Simulation summary

* GaAlN2 [R3m], (11-20) surface, 7.8 Å film: DFT (LDA) (remark: doubtful: it includes the strain energy of another functional's geometry) surface energy 2.34 J/m²